## rhombohedral B3Al5As3Sb5 in R3m, No. 160
PET-OMat-S (machine-learned potential) results
bulk modulus: 63 GPa

## cubic LiScRhSb in F-43m, No. 216
GGA-PBEsol results
bulk modulus: 119 GPa

## orthorhombic lithium cyanide in Pnma, No. 62
GGA-PBEsol results
bulk modulus: 8 GPa

## Sc8Au6InGa in C2/m
PET-OMAD-S (machine-learned potential) results
bulk modulus: 100 GPa

## rhombohedral Sc2InP in R-3m, No. 166
MACE-MPA-0 (machine-learned potential) results
bulk modulus: 68 GPa

## tetragonal Ni2AuZn in P4/mmm, No. 123
PET-OMat-S (machine-learned potential) results
bulk modulus: 154 GPa

## Mn5Hg in Cmmm
GGA-PBEsol results
bulk modulus: 184 GPa

## triclinic Sc2GeSe4 in P-1, No. 2
PET-OMat-S (machine-learned potential) results
bulk modulus: 46 GPa

## orthorhombic Fe4Pt3Pd in Pmmm, No. 47
MACE-MPA-0 (machine-learned potential) results
bulk modulus: 196 GPa

## cubic NbPt2 in Fd-3m, No. 227
r²SCAN results
bulk modulus: 259 GPa

## orthorhombic LaCN2F in Cmcm, No. 63
SevenNet-0 (machine-learned potential) results
bulk modulus: 94 GPa

## tetragonal Nb2VMo in P4/mmm, No. 123
r²SCAN results
bulk modulus: 200 GPa